DFT results

In5P4Sb (I-4m2) | DFT-PBEsol | lowest Γ-point phonon frequency excluding acoustic modes (imaginary reported as negative) 35.81 cm⁻¹ | mean κ_lat (T = 300 K) 13.12 W/m-K | lattice thermal conductivity κ_⊥ (normal to c) at 300 K 15.69 W/m-K | orientation-averaged phonon thermal conductivity at 300 K for isotopically pure material 13.17 W/m-K
BaSrLaRuO6 (R3) | SCAN0 (remark: not the ground state) | largest local spin magnetic moment μ_spin 2.245 μB
RbLiTeF6 (P312) | DFT-HSE06 | electron band mass 1.17 mₑ
Nb2TiSiC4 (P3m1), +2.4% uniaxial deformation along [11-20] | SevenNet-l3i5 (machine-learned potential) | lowest Γ-point phonon frequency excluding acoustic modes (imaginary reported as negative) 87.11 cm⁻¹
AsSeF (P21/m) | rev-vdW-DF2 | formation enthalpy -0.91 eV atom⁻¹
LaPt2Ga (R-3m) | vdW-DF2 | formation enthalpy -1.05 eV atom⁻¹
VNbP2 (P-3m1) | DFT-r2SCAN | density ρ 5.817 g/cc | average nearest-neighbor distance 2.437 Å | lattice parameter a 3.256 Å | lattice parameter c 6.398 Å | mean bond length between the Nb site and its 6 nearest neighbours 2.535 Å
VTi2SiC4 (P3m1) | DFT-PBEsol | lowest Γ-point phonon frequency excluding acoustic modes (imaginary reported as negative) 90.01 cm⁻¹